DFT results

formula & symmetry & functional & remark & E$_{form}$ [eV per atom] & experimental value \\
\hline
monoclinic barium disilicate & #12 & SevenNet-0+D3(BJ) (machine-learned potential) & - & -2.79 & BaSi2O5 (Pnma): formation enthalpy -609 kcal/mol (298 K) \\
C15 CaIr$_{2}$ & - & DFT (PBE) & - & -0.45 & - \\
orthorhombic Ta$_{4}$NiAl$_{11}$ & #21 & DFT-LDA & - & -0.31 & - \\
trigonal HfSiC$_{2}$ & #156 & DFT (PBEsol) & - & -0.10 & - \\
AlTiO3 & No. 156 & DFT-LDA & doubtful: it includes the strain energy of another functional's geometry & -3.09 & - \\
orthorhombic Al$_{2}$B$_{2}$N$_{3}$P & #25 & rev-vdW-DF2 & - & -0.53 & - \\
hexagonal ZrRu$_{2}$ & #194 & r2SCAN meta-GGA & - & -0.41 & - \\
rhombohedral bismuth triselenide & #166 & DFT (PBEsol) & - & 0.01 & formation enthalpy -33.45 kcal/mol (298 K, thermochemical measurement) \\